Crystal & Symmetry & Case & Method & Density of states within about 0.4 eV of the Fermi energy [states/eV per atom] \\
\hline
ordered Sn$_{0.375}$Si$_{0.125}$Ge$_{0.5}$ & P3m1 & neutral missing Ge atom (site 2 of 4), cell size N$_{atoms}$ = 32 & DFT-LDA & 0.215 \\
ordered Sn$_{0.25}$Si$_{0.25}$Ge$_{0.5}$ & Pm & - & DFT-LDA & 0.086 \\
Pt$_3$Si$_4$Zr & Pm & neutral Pt antisite on the Si site (site 4 of 4), cell size N$_{atoms}$ = 32 & DFT-LDA & 0.431 \\
OsPt$_4$ & R-3m & neutral missing Pt atom (next to 12 Pt), cell size N$_{atoms}$ = 35 & PBE+rVV10L & 1.150 \\